Calculated properties

Task: estimate the PET-MAD scaled to r²SCAN, in a cluster expansion on structures that the potential relaxed and DFT didn't result for LaLiSiSn (space group Cmcm) (pair: Si Sn) (remark: or higher).
Answer: temperature of complete disorder from a cluster expansion fitted to a machine-learned potential and scaled to DFT 4000 K

Task: estimate the PET-MAD scaled to r²SCAN, in a cluster expansion on structures that the potential relaxed and DFT didn't result for Cu$_2$Si$_2$Y (space group I4/mmm) (pair: Cu Si) (remark: or higher).
Answer: temperature of complete disorder from a cluster expansion fitted to a machine-learned potential and scaled to DFT 4000 K

Task: estimate the PET-MAD scaled to r²SCAN, in a cluster expansion on structures that the potential relaxed and DFT didn't result for HgNa$_2$Sr$_2$ (space group I4/mmm) (pair: Na Sr) (remark: or higher).
Answer: temperature of complete disorder from a cluster expansion fitted to a machine-learned potential and scaled to DFT 4000 K